Simulation summary

1. TlRbCs2F4 in P2/m, #10: PBEsol+D3(BJ) formation energy from the elements -2.45 eV/atom
2. Sc2TeS in P63/mmc: DFT (LDA) formation energy from the elements -1.79 eV/atom
3. K2RbP in Fm-3m, #225: PBEsol+D3(BJ)-ATM formation energy from the elements -0.28 eV/atom
4. CaLaPdCu in F-43m: r2SCAN-L formation energy from the elements -0.43 eV/atom
5. ordered Hf2Nb2Al0.5In0.5 in Cmmm, #65: DFT-HSE06 formation energy from the elements -0.16 eV/atom
6. Ba2Sr2Ca4Si3Ge in I4mm: BLYP (remark: doubtful: it includes the strain energy of another functional's geometry) formation energy from the elements -0.52 eV/atom
7. GaY3Se2 in Immm, #71: PET-OMAD-S (machine-learned potential) formation energy from the elements -1.49 eV/atom
8. AlInZn3S6 in R3m, #160: PET-OMAD-S+D3(BJ) (machine-learned potential) formation energy from the elements -0.83 eV/atom
9. Pb2SbAsO4I2 in Amm2, #38: MACE-MPA-0+D3(BJ) (machine-learned potential) formation energy from the elements -1.29 eV/atom
10. ordered Sr0.5Ca0.5Te in R-3m, #166: DFT (LDA) formation energy from the elements -1.75 eV/atom
11. Ga2CaAs2 in R-3m, #166: DFT (LDA) formation energy from the elements -0.66 eV/atom
12. Na4HClBr2 in P2/m, #10: DFT-HSE06 formation energy from the elements -1.37 eV/atom
13. CuRb2Br3Cl in Amm2, #38: MS-B86bl (remark: not the ground state; doubtful: it includes the strain energy of another functional's geometry) formation energy from the elements -1.21 eV/atom
14. HgZn2AsI3 in Pm, #6: BEEF-vdW formation energy from the elements -0.48 eV/atom
15. ZnCo2V in Fm-3m, #225: PET-OMat-S (machine-learned potential) formation energy from the elements -0.15 eV/atom
16. LaMgNO in Pmc2_1, #26: SevenNet-0 (machine-learned potential) formation energy from the elements -1.96 eV/atom
17. Hf2TaSi6 in C222: AM05 formation energy from the elements -0.64 eV/atom
18. Pb3SeO4I2 in Amm2: DFT-r2SCAN formation energy from the elements -1.02 eV/atom
19. MgY3O in Pmmm: rVV10 (remark: doubtful: it includes the strain energy of another functional's geometry) formation energy from the elements -1.22 eV/atom
20. ordered In0.4Al0.6Sb in Imm2, #44: DFT-PBEsol formation energy from the elements -0.10 eV/atom
21. Ag2Ni3Mg in P-3m1, #164: WC (remark: doubtful: it includes the strain energy of another functional's geometry) formation energy from the elements 0.10 eV/atom
22. ordered Cs0.5Rb1.5TlInTe2 in Pm, #6: r2SCAN+SOC formation energy from the elements -0.74 eV/atom
23. HfZr2MoN4 in Pmmm: DFT-PBEsol formation energy from the elements -1.56 eV/atom
24. VHfS4 in P2/m, #10: r2SCAN+D3(BJ) formation energy from the elements -1.43 eV/atom